Simulation summary

compound; symmetry; case; theory; result
orthorhombic Pb₃SnZr₂O₉ (lead tin zirconium oxide); Cmmm; under 12 GPa pressure; DFT-PBEsol; hole effective mass (harmonic mean over directions) 0.551 mₑ
ZrSSe; -; 2D form; DFT-PBE; calculated electronic band gap 0.63 eV